Formula	Space group	Case	Functional	Remark	Result
monoclinic Co2CuNi	P21/m	+3% strain along [100], no Poisson relaxation	PET-OMat-S (machine-learned potential)	-	energy relative to the unstrained structure 8.894 meV atom⁻¹; uniaxial stress (+ tensile, − compressive) 8.265 GPa
AuPTe	Cm	-1.2% uniaxial strain along [010]	PET-OMat-S (machine-learned potential)	doubtful: it relaxed to a cell whose proportions differ from the given one's by over 8%	energy relative to the unstrained structure 0.889 meV atom⁻¹; uniaxial stress (+ tensile, − compressive) -1.047 GPa
brookite (O2Ti)	-	uniaxial strain ∥ [100]: -0.75%	rigid-ion Morse (force field)	-	energy relative to the unstrained structure 0.509 meV atom⁻¹; uniaxial stress (+ tensile, − compressive) -1.904 GPa
hexagonal perovskite BaNiO3	-	(0001) biaxial strain, ε∥ = +2%, ε⊥ = 0	PBEsol	doubtful: two programs disagree under PBEsol	energy relative to the unstrained structure 6.457 meV atom⁻¹
orthorhombic IrNi5TaTi	Pmm2	(010) biaxial strain, ε∥ = -1.5%, ε⊥ = 0	HSE12	-	energy relative to the unstrained structure 9.926 meV atom⁻¹; half-trace of the in-plane stress tensor (compression negative) -9.163 GPa
stannite CdCu2SiTe4	-	(100) biaxial strain, ε∥ = -4.5%, ε⊥ = 0	MACE-MPA-0 (machine-learned potential)	-	energy relative to the unstrained structure 40.07 meV atom⁻¹; half-trace of the in-plane stress tensor (compression negative) -5.462 GPa
tetragonal AgGa4Ni	P4/mmm	-3% strain along [001], no Poisson relaxation	PBEsol	doubtful	energy relative to the unstrained structure 5.949 meV atom⁻¹
Pb4GeS5	I4	-2.4% biaxial strain in the (001) plane	PET-OMAD-S (machine-learned potential)	-	energy relative to the unstrained structure 13.71 meV atom⁻¹; half-trace of the in-plane stress tensor (compression negative) -3.904 GPa